Simulation summary

1. bare zinc-blende ZnS(110), C atom (bonded to 3 H and C) of intact adsorbed EtOH, θ = 0.82 nm⁻²: PBEsol ΔSCF on r2SCAN+rVV10 geometries (remark: its lab check passed, but had no case like this) C 1s binding energy (referenced to the vacuum level of the adsorbate-free surface, calibrated to one measured line) 290.60 eV
2. unsupported 7-cation-layer slab model of the (0001) surface of α-Al₂O₃ (corundum, R3̄c), 1 scandium in place of aluminum per 78 Å² cell, outermost cation layer, clean surfaces, 2×2, Miller indices from a 4.8×4.8×13.0 Å cell: r2SCAN on r2SCAN+rVV10 geometries (remark: the same calculation in r2SCAN+rVV10 missed its lab check) ΔE_seg from the slab center, negative if favorable -0.632 eV per Sc
3. ZnF₂(110), ligand transfer F* + SiCl3(CH3) → Cl* + SiFCl2(CH3), which hands Cl to a top Zn atom (originally bonded to 5 F), 1.65 nm^2 surface supercell: ωB97M-V//r2SCAN+rVV10 (remark: not checked against measurements) adsorption energy of the unreacted molecule (negative = exothermic) -0.95 eV, reaction energy from the separated reactants to the separated products -0.79 eV, energy of reaction from the isolated reactants to the adsorbed products, without desorption -1.23 eV, energy change on desorption of the gaseous product 0.44 eV
4. Mn on the Sc site at the coincidence interface between Al₃Sc(111) and Ta-terminated TaN(0001) in the WC structure, one solute atom per 0.87 nm², with TaN strained -1.6% and -1.6% to fit a 1:4 surface-cell match at 0° rotation: DFT-PBEsol (remark: the same calculation in r2SCAN missed its lab check; an idealized interface, with no sites tried inside the TaN; the conductor would break within itself first) ΔW_sep per solute atom (Rice-Wang), solute on the TaN fracture surface, negative for embrittlement 2.05 eV
5. Al_Se in free-standing monolayer 1T-PtSe₂: rev-vdW-DF2 (remark: depends on the cell's size; not checked against measurements) formation energy of the neutral defect, with Al from its fcc phase and Se from its solid 0.78 eV
6. wurtzite AlN [#186], defect pair of interstitial N and a substitutional Ge impurity at the Al site, charge +1, spin 1/2, about Cs symmetry, nucleus: Ge with 4 N at 1.83 to 1.86 Å, part of the defect, 1.83 Å from the atom with the most spin: r2SCAN on HSE06 geometries (remark: the isotropic part lacks core polarization) isotropic ⁷³Ge hyperfine constant 13.5 MHz, b(⁷³Ge) (hyperfine tensor with A∥ = a + 2b) 0.55 MHz
7. Rh interstitial in a-Ga₂O₃, charge state -1, EF at midgap, averaged over the lowest-energy site of each cell: DFT-r2SCAN (remark: not checked against measurements; a learned potential made the glass; charge or spin leaves the guest in some cells) solution energy relative to bulk Rh 3.32 eV, solution energy referenced to the isolated Rh atom -2.09 eV
8. a-GeSe₂, reaction Ge-Se + HBr → Ge-Br + H-Se of one molecule with one Ge-Se bond, at one Ge–Se–Ge linkage of 94°, 2.44 Å breaking bond selected for a low-energy final state, target Ge bonded to 2 Se, leaving Se to 2 Ge: r2SCAN+rVV10 (remark: a learned potential made the glass) calculated supercell bandgap at the Γ point prior to insertion of the molecule 1.28 eV, calculated Γ-point electronic gap of the cell in the initial state (molecule in place, not yet reacted) 1.29 eV, calculated HOMO–LUMO gap of the product cell at Γ 1.41 eV
9. bare Mo(110) surface, Ge atom (bonded to 4 Mo of the surface) of reacted GeCl4 (split into Ge (on Mo) and 4 × Cl (on Mo)), θ = 0.89 nm⁻²: RPBE ΔSCF on r2SCAN+rVV10 geometries (remark: not checked against measurements; a 3p hole stands in for the 3d one; other products may be lower) XPS chemical shift of Ge 3d5/2 vs. Ge bonded to 4 Cl in GeCl₄(g) (adsorbate-free surface work function added) -6.75 eV
10. SiH₃CH₃(ads) → SiH₂CH₃(ads) + H(ads) on Si-terminated RhSi(011), MnP structure with axes b < a < c, at an F precoverage of 10.1 nm⁻², cell cross-section 1.58 nm^2: RPBE//rev-vdW-DF2 (remark: the layer has a lower arrangement that the search missed; the surface itself rearranges; counts from the reactant's rearranged layer; may include a further rebuilding of the surface; the barrier may be too low, as DFT didn't follow the whole path; it binds differently on the clean surface) change in apparent activation energy relative to the clean surface, both measured from the gas phase 0.23 eV
11. F on O's site in amorphous In-Ga-Zn oxide (In:Ga:Zn = 2:1:1), at an O site originally bonded to Ga at 1.86 Å, Ga at 1.88 Å, Zn at 2.10 Å, In at 2.14 Å, Fermi level at the conduction band minimum, against ½F2 and ½O2: DFT-r2SCAN (remark: a learned potential made the glass; not checked against measurements; one site in one model; includes a lasting rearrangement of the glass) defect formation energy, q = +1 -0.52 eV
12. reaction HfCp2Cl2* + H* → HfCp2Cl* + HCl* on Si-terminated HfSi(210) (axes b < c < a): optB88-vdW//rev-vdW-DF2 (remark: the same calculation in rev-vdW-DF2 missed its lab check; freeing the products takes more than this barrier; no saddle, and the path may rise further; a reactant or product has no intact minimum) activation energy along the proposed path, from separately adsorbed reactants 1.68 eV
13. Zn on Al's site near the interface of amorphous Al2O3 on amorphous InGa3Zn2O8, 0.7 Å into the amorphous Al2O3 from interface 1, at a site bonded to 6 O: DFT-HSE06 (remark: one site in one model; the glass itself may hold the carrier; this method missed its lab check) optical (vertical) transition level ε_opt(0→-1) with respect to the valence band maximum of amorphous InGa₃Zn₂O₈ 2.34 eV, E_relax after vertical transition (0 → -1) 1.73 eV, ΔQ between the relaxed geometries of charge states 0 and -1 3.6 amu^½ Å
14. bixbyite In₂O₃, defect pair of interstitial O and an interstitial H atom, net magnetization 1 μB (q = +2), 0 μB (q = +1), metastable geometry for q = +2: HISS (remark: the pair isn't bound at some charges; from an extrapolated curve; such values missed their lab check) reorganisation energy λ for q = +2, starting at the q = +1 equilibrium geometry 1.45 eV, Huang–Rhys factor S for relaxation in charge state +2 from the geometry of charge state +1 39
15. first intermediate along the water-hydrolysis pathway of the Si-O bond of SiF₃-OSiH₃ (SiO₂ cluster) in aqueous solution, 4 further explicit waters, in pure water, associative path; at this point: adduct: ωB97M-V/SMD//B3LYP-D4 Si(central)–O(leaving) Wiberg index 0.68, IAO net charge q(Si) of the central atom 2.02 e, q_IAO(leaving O) -1.02 e
16. HfCp2(NH)Cl2 adsorbed on Hf/N-terminated HfN(100): r2SCAN+rVV10//rev-vdW-DF2 (remark: the same calculation in rev-vdW-DF2 missed its lab check) reaction energy of formation from solid hafnium and the gases CH₄, HCl, NH₃ and H₂ 3.85 eV